Na<sub>2</sub>AgPO<sub>4</sub> (Pmn2<sub>1</sub>) / HSE / computed band gap 3.8 eV
CdIn<sub>3</sub>SnP<sub>5</sub> (cadmium indium tin phosphide) (C222<sub>1</sub>) / r²SCAN+rVV10 / net magnetization 0.0 μB/atom